Computed values

When SnSiO₄ (F4̄3m, cubic) is calculated with LDA, the electron band mass is 0.48 m₀. When Sr₃CrN₃ (P6₃/m, hexagonal) (+2% uniaxial deformation along [0001]) is calculated with LDA, the D(E) averaged from about 0.4 eV below to about 0.4 eV above EF is 0.312 states/eV per atom. When SnSi₃Ge₄ (Cm, monoclinic) (Cm configuration, 46% heteroatomic pairs) is calculated with PBEsol (remark: doubtful: it includes the strain energy of another functional's geometry), the heat of formation is 0.07 eV/atom. We ran PBE on In₂GaAlO₆ (P6̄m2, hexagonal) (+0.8% uniaxial deformation along [0001]) (remark: doubtful) and found that its direction-averaged hole mass mh (harmonic mean) is 1.984 m₀.